r²SCAN run on SrSnTe2 (01-14) (P-3m1) finished: E_surf = 0.25 J m⁻²
r²SCAN run on ScAl2Ge2 (01-11) (P-3m1) finished: E_surf = 0.76 J m⁻²
r²SCAN run on Zr2WRe3 (11-23) (R-3) finished: E_surf = 3.05 J m⁻²
r²SCAN run on Ti2TaO2N (20-1) (C2/m) finished: E_surf = 1.59 J m⁻²
r2SCAN+rVV10 run on TlYO2 (0001) (R-3m) finished: E_surf = 0.26 J m⁻²
r2SCAN+rVV10 run on hexagonal WSi2 (10-12) (P6222) finished: E_surf = 2.31 J m⁻²
r²SCAN run on Ag6As4O13F (Cm), (11-1) surface finished: E_surf = 0.28 J m⁻²
r²SCAN run on GdAsO3 (Pnma), (001) surface finished: E_surf = 0.44 J m⁻²